1. AlCsP2O7 (P21/c, #14): r2SCAN formation energy from the elements -2.7 eV/atom